First-principles data

* Zr4IrAg (P4/mmm): r²SCAN average atomic basin volume of zirconium from Bader analysis 18.3 Å3, average atomic basin volume of iridium from Bader analysis 25.0 Å3, average atomic basin volume of silver from Bader analysis 24.3 Å3
* Fe2 Ti3 Zr1 (P4/mmm): r²SCAN Vzz at the Zr nucleus -3.40 ×10²¹ V/m², EFG asymmetry parameter η at the Zr site 0.00, Zr quadrupolar coupling constant CQ (absolute value) 14.4 MHz, position of the highest-frequency peak in the zirconium NQR spectrum 4.33 MHz, Vzz at the Fe nucleus -0.04 ×10²¹ V/m²
* Ni5 O24 P6 V1 (R3): r²SCAN+U me* (DOS) 6.3 m_0, NC (300 K) 3.9e+20 cm⁻³, CB1–CB2 separation within the CBM spin channel 0.13 eV, effective hole mass for density of states calculations 19 m_0, VB effective density of states at 300 K 2.1e+21 cm⁻³, spacing between the uppermost valence band and the next one of like spin 0.00 eV
* Br6 Rb1 Ti1 V1 (C2/c): r²SCAN+U+rVV10 first-neighbor distance r(Ti–Br) 2.59 Å, first-neighbor distance r(V–Br) 2.63 Å, first-neighbor distance r(Rb–Br) 3.36 Å